First-principles data

r²SCAN+U gives FeNaKGeO<sub>4</sub> in #82 a density of 3.84 g/cm³ and an energy above competing phases of -26 meV/atom.